crystal & symmetry & case & theory & remark & result \\
\hline
alpha-quartz SiO2 & P3_221 & nearest-neighbor Ga_Si–H_i pair, charge -1, spin 1/2, about C1 symmetry, nucleus: O with 1 Si at 1.57 Å and 1 Ga at 1.82 Å, 1.82 Å from the atom with the most spin & r2SCAN on HSE06 geometries & this charge is never the stable one & quadrupole coupling eQVzz/h of ¹⁷O -4.57 MHz; net spin on the atom (in its Voronoi cell) 0.073 electrons \\
a-InGaZnO4 (cooling rate 270 K/ps) & - & O atom (neighbours Ga at 1.85 Å (which has 4 O), In at 2.06 Å (5 O), In at 2.14 Å (6 O)), melt-quench model no. 5, without defects & LAK ΔSCF on r2SCAN geometries & not checked against measurements; a learned potential made the glass & core-level O 1s binding-energy shift (relative to its element's mean in the defect-free film) -0.01 eV \\
Os & P6_3/mmc & growth-type intrinsic stacking fault (I1) on (0001), 3% out-of-plane tensile strain, with work against the resulting constant stress counted in the energy & r²SCAN & rough & expansion normal to the fault 0.04 Å \\
B-O bond-breaking step in the etching of borosilicate glass by aqueous F⁻ (cluster model BF2-OSi(OH)3) & - & 3 additional explicit H₂O, etchant at 1 mol L⁻¹, associative reaction path & ωB97M-V/C-PCM//B3LYP-D4 & this method missed its lab check; the change with temperature is unreliable; a lower path may exist & log10 of the Eyring rate per bond in s⁻¹ (80 °C, 1 mol/L of etchant) -7.3 \\